First-principles data

1. gas-phase ion-pair formation e⁻ + Ir(CO)(CNMe) → Ir(CO)⁺ + CNMe⁻ (as loosely held pieces) + e⁻, CNMe: methyl isocyanide: ωB97M-V//ωB97X-D3(BJ) (remark: not checked against measurements) 0 K thermochemical limit for the reaction 10.91 eV
2. gas-phase dissociative electron attachment e⁻ + GeMe(NMe2) → GeMe + NMe2⁻: B2GP-PLYP-D3(BJ)//ωB97X-D3(BJ) (remark: not checked against measurements) 0 K thermochemical limit for the reaction 2.89 eV
3. gas-phase ion-pair formation e⁻ + MoCl3(NEt2) → MoCl2(NEt2)⁺ (rearranged) + Cl⁻ + e⁻: ωB97M-V//ωB97X-D3(BJ) (remark: not checked against measurements) 0 K thermochemical limit for the reaction 7.41 eV
4. gas-phase dissociative electron attachment e⁻ + ZrF(NMe2) → ZrF⁻ + NMe2: ωB97M-V//ωB97X-D3(BJ) (remark: not checked against measurements; a ground state's spin is unsure) 0 K thermochemical limit for the reaction 2.88 eV
5. gas-phase EI fragmentation PF<sub>2</sub>Br + e⁻ → [PFBr]⁺ + F + 2e⁻: CCSD(T)//ωB97X-D3(BJ) (remark: not checked against measurements) 0 K thermochemical limit for the reaction 13.82 eV
6. electron-induced heterolytic cleavage AlF<sub>2</sub>(NH<sub>2</sub>) → AlF(NH<sub>2</sub>)⁺ + F⁻ in the gas phase: B2GP-PLYP-D3(BJ)//ωB97X-D3(BJ) (remark: not checked against measurements) 0 K thermochemical limit for the reaction 10.96 eV
7. gas-phase ion-pair formation e⁻ + SnMe(NMe2) → SnMe⁺ + NMe2⁻ + e⁻: r²SCAN-D4//ωB97X-D3(BJ) (remark: not checked against measurements) 0 K thermochemical limit for the reaction 9.04 eV
8. dissociative electron attachment to gas-phase SiH<sub>3</sub>O yielding SiH<sub>3</sub>⁻ + O, parent molecule: siloxy radical: CCSD(T)//ωB97X-D3(BJ) (remark: not checked against measurements) 0 K thermochemical limit for the reaction 3.14 eV
9. the gas-phase dissociative ionization e⁻ + BCl2(acac) → BCl(acac) + Cl⁺ + 2 e⁻, acac: acetylacetonato: B2GP-PLYP-D3(BJ)//ωB97X-D3(BJ) (remark: not checked against measurements) 0 K thermochemical limit for the reaction 16.22 eV
10. gas-phase DEA reaction GeF<sub>2</sub>Br<sub>2</sub> + e⁻ → GeFBr<sub>2</sub> + F⁻: CCSD(T)//ωB97X-D3(BJ) (remark: not checked against measurements) 0 K thermochemical limit for the reaction 1.85 eV
11. gas-phase dissociative electron attachment e⁻ + B(iPr)Cl2 → B(iPr)Cl + Cl⁻: r²SCAN-D4//ωB97X-D3(BJ) (remark: not checked against measurements) 0 K thermochemical limit for the reaction 1.52 eV
12. the gas-phase dissociative electron attachment e⁻ + Ge(SH)2 → Ge(SH) + SH⁻: r²SCAN-D4//ωB97X-D3(BJ) (remark: not checked against measurements) 0 K thermochemical limit for the reaction 1.05 eV
13. gas-phase dissociative ionization e⁻ + AlMe2(tBu) → AlMe2 + tBu⁺ + 2 e⁻: PBE0-D3(BJ)//ωB97X-D3(BJ) (remark: not checked against measurements) 0 K thermochemical limit for the reaction 9.47 eV
14. dissociative electron attachment to gas-phase WFCl<sub>3</sub> yielding WCl<sub>3</sub>⁻ + F: B2GP-PLYP-D3(BJ)//ωB97X-D3(BJ) (remark: not checked against measurements) 0 K thermochemical limit for the reaction 3.36 eV
15. the gas-phase ion-pair formation e⁻ + c-C4H7F → C4H6F⁺ (SMILES F[C]1CCC1) + H⁻ + e⁻, parent molecule: fluorocyclobutane: B2GP-PLYP-D3(BJ)//ωB97X-D3(BJ) (remark: not checked against measurements) 0 K thermochemical limit for the reaction 10.68 eV
16. gas-phase ion-pair formation e⁻ + butyrolactone → C4H5O2⁺ (SMILES O=C1[CH]CCO1) (rearranged) + H⁻ + e⁻, parent molecule: γ-butyrolactone: r²SCAN-D4//ωB97X-D3(BJ) (remark: not checked against measurements) 0 K thermochemical limit for the reaction 11.56 eV
17. gas-phase dissociative electron attachment e⁻ + BMe2(SMe) → BMe2⁻ + SMe: PBE0-D3(BJ)//ωB97X-D3(BJ) (remark: not checked against measurements) 0 K thermochemical limit for the reaction 4.57 eV
18. gas-phase dissociative ionization e⁻ + AsH2(vinyl) → AsH(vinyl)⁺ + H + 2 e⁻: ωB97M-V//ωB97X-D3(BJ) (remark: not checked against measurements) 0 K thermochemical limit for the reaction 11.02 eV
19. gas-phase dissociative electron attachment e⁻ + Si(NH2)(NMe2)3 → Si(NMe2)3 + NH2⁻: PBE0-D3(BJ)//ωB97X-D3(BJ) (remark: not checked against measurements) 0 K thermochemical limit for the reaction 3.99 eV
20. the gas-phase dissociative ionization e⁻ + Si(NH2)(OMe)3 → Si(NH2)(OMe)2⁺ + OCH3 + 2 e⁻: ωB97M-V//ωB97X-D3(BJ) (remark: not checked against measurements) 0 K thermochemical limit for the reaction 11.01 eV
21. gas-phase EI fragmentation WO<sub>2</sub>(NH<sub>2</sub>) + e⁻ → [WO(NH<sub>2</sub>)]⁺ + O + 2e⁻: B2GP-PLYP-D3(BJ)//ωB97X-D3(BJ) (remark: not checked against measurements; a ground state's spin is unsure) 0 K thermochemical limit for the reaction 15.22 eV
22. gas-phase EI fragmentation IrF(NH<sub>2</sub>) + e⁻ → [Ir(NH<sub>2</sub>)]⁺ + F + 2e⁻: CCSD(T)//ωB97X-D3(BJ) (remark: not checked against measurements; a ground state's spin is unsure) 0 K thermochemical limit for the reaction 12.89 eV
23. the gas-phase dissociative electron attachment e⁻ + SnO → Sn + O⁻: r²SCAN-D4//ωB97X-D3(BJ) (remark: not checked against measurements; an atom's spin-orbit lowering may be too small) 0 K thermochemical limit for the reaction 3.95 eV
24. gas-phase dissociative ionization e⁻ + InMe3(NCMe) → InMe3 + MeCN⁺ + 2 e⁻, NCMe: acetonitrile: PBE0-D3(BJ)//ωB97X-D3(BJ) (remark: not checked against measurements) 0 K thermochemical limit for the reaction 12.22 eV
25. the gas-phase dissociative ionization e⁻ + InMe(SiMe3) → InMe⁺ + SiMe3 + 2 e⁻: CCSD(T)//ωB97X-D3(BJ) (remark: not checked against measurements) 0 K thermochemical limit for the reaction 8.46 eV
26. gas-phase dissociative electron attachment e⁻ + MoCpH(CO) → MoCpH⁻ + CO: PBE0-D3(BJ)//ωB97X-D3(BJ) (remark: not checked against measurements) 0 K thermochemical limit for the reaction 1.07 eV
27. the gas-phase ion-pair formation e⁻ + PtO3 → PtO2⁺ + O⁻ + e⁻: r²SCAN-D4//ωB97X-D3(BJ) (remark: not checked against measurements; the double hybrid and the other functionals disagree) 0 K thermochemical limit for the reaction 13.11 eV
28. gas-phase dissociative electron attachment e⁻ + MoCl5(NHtBu) → MoCl4(NHtBu)⁻ + Cl: B2GP-PLYP-D3(BJ)//ωB97X-D3(BJ) (remark: not checked against measurements; the neutral has a lower form) 0 K thermochemical limit for the reaction -1.87 eV
29. gas-phase dissociative ionization e⁻ + B(NMe2)2 → B(NMe2)⁺ + NMe2 + 2 e⁻: PBE0-D3(BJ)//ωB97X-D3(BJ) (remark: not checked against measurements) 0 K thermochemical limit for the reaction 11.62 eV
30. gas-phase DEA reaction ZrFCl<sub>3</sub> + e⁻ → ZrCl<sub>3</sub> + F⁻: B2GP-PLYP-D3(BJ)//ωB97X-D3(BJ) (remark: not checked against measurements) 0 K thermochemical limit for the reaction 3.14 eV
31. gas-phase dissociative electron attachment e⁻ + PMe2(SMe) → PMe(SMe) + CH3⁻: PBE0-D3(BJ)//ωB97X-D3(BJ) (remark: not checked against measurements) 0 K thermochemical limit for the reaction 2.87 eV
32. gas-phase dissociative attachment (e + Si(OH)<sub>3</sub> → OH⁻ + Si(OH)<sub>2</sub>): B2GP-PLYP-D3(BJ)//ωB97X-D3(BJ) (remark: not checked against measurements) 0 K thermochemical limit for the reaction 1.68 eV